Calculated properties

| crystal | symmetry | method | result |
|---|---|---|---|
| UTi2O6 | C2/m | r2SCAN+U | nearest neighbours (Ti–O) 1.87 Å; nearest neighbours (U–O) 2.24 Å |
| Sc$_{3}$AsS$_{2}$ | #71 | DFT-r2SCAN | nearest neighbours (Sc–S) 2.64 Å; nearest neighbours (Sc–As) 2.65 Å |